First-principles data

r2SCAN gives an In atom (neighbours O at 2.10, 2.11, 2.15, 2.27 and 2.34 Å; H at 1.89 Å; nearest metal Zn at 2.93 Å; 1.89 Å from the defect) at interstitial H (charge -1; as H on metal; nearest metals In at 1.9 Å, In at 1.9 Å, In at 2.4 Å, Zn at 2.7 Å and In at 3.0 Å) in a-InGaZnO (In:Ga:Zn = 10:1:1) (remark: not checked against measurements; a learned potential made the glass; usually not the lowest form at this charge; without the cell's charged background, about 0.2 eV higher per unit of positive charge; with the core hole its sign may differ) an initial-state In 1s binding-energy shift (relative to its element's mean in the defect-free film) of -0.32 eV and an initial-state In 1s binding-energy shift (relative to the same atom without the defect) of -0.12 eV.

B2GP-PLYP-D3(BJ)//ωB97X-D3(BJ) gives the gas-phase dissociation GeMe3(NSi2H6) → GeMe3 + NSi2H6 (remark: not checked against measurements) a bond dissociation energy at 0 K of 4.30 eV.